Computed values

r2SCAN shifted to the HSE06 gap+SOC gives Rb3AlBi2 [Ibam] a refractive index along the a axis at 589 nm of 2.88, an index of refraction for b-polarized light (589 nm) of 2.84 and a refractive index along the c axis at 589 nm of 3.49.
r2SCAN meta-GGA predicts that RbNa2AsS4 [I-42m] has a r2SCAN band gap before spin-orbit correction of 2.39 eV.
r2SCAN meta-GGA predicts that Y2NiRh [P4/mmm] has a volume per atom of 19.6 Å³ per atom.
r2SCAN+U+rVV10 predicts that C2H6KO10P2V2 [P-1] has an electron density-of-states effective mass of 10 m_e, an effective density of states in the conduction band at room temperature of 8e+20 per cm³, an energy difference from the first conduction band to the next with the same spin of 0.02 eV, an energy separation to the opposite-spin conduction band minimum of 0.10 eV, a hole eff. mass of 47 m_e and a hole density-of-states effective mass of 11 m_e.
r2SCAN+U gives CoPaF6 [R-3] a m(Co) of 2.65 μ_B and a m(Pa) of 0.81 μ_B.
r2SCAN+U gives CePu4O10 [I4/mmm] an average Bader volume per Ce atom of 14.9 Å^3, an average Bader volume per Pu atom of 15.2 Å^3 and an average Bader volume per O atom of 12.3 Å^3.
r2SCAN meta-GGA gives MgTi2Ta [P4/mmm] an electric field gradient (EFG) Vzz at magnesium nuclei of -0.57 ×10²¹ V/m², a ηQ(Mg) of 0.00, a size of the Mg NMR quadrupolar coupling CQ of 2.72 MHz, a highest ν_NQR(Mg) of 0.817 MHz, an electric field gradient (EFG) Vzz at titanium nuclei of 1.95 ×10²¹ V/m² and a ηQ(Ti) of 0.00.
r2SCAN meta-GGA gives HfZr2Mn8Al [P3m1] a size of the Al NMR quadrupolar coupling CQ of 3.88 MHz and a highest ν_NQR(Al) of 1.06 MHz.
r2SCAN+rVV10 gives RbAuNpTe3 [Cmcm] a computed Eg of 0.62 eV.
r2SCAN meta-GGA gives MgMn2AuN [P4/mmm] an abs. cross section per particle volume (small sphere in water, 400–700 nm) of 21 μm²/μm³ and an abs. cross section per particle volume (small sphere in water, 700–1350 nm) of 9.7 μm²/μm³.
r2SCAN meta-GGA predicts that Ba3Co4Ga4 [I-42m] has a density of states at the Fermi level of 0.60 per eV per atom.
r2SCAN meta-GGA gives CoHf2N2 [I4/mmm] a logarithmic volume derivative of the magnetic moment of 2.03 and an inverse volume compressibility of 254 GPa.